First-principles data

formula & symmetry & method & density of states within about 0.4 eV of the Fermi energy [states/eV per atom] \\
\hline
Cu2Mg2Sn2Sr & R-3m, no. 166 & SG4 & 0.238 \\